Calculated properties

Zr$_{2}$SiN$_{4}$ in No. 6 by SevenNet-l3i5+D3(BJ) (machine-learned potential) (remark: doubtful: it relaxed to a cell whose proportions differ from the given one's by over 8%) => bulk modulus 85 GPa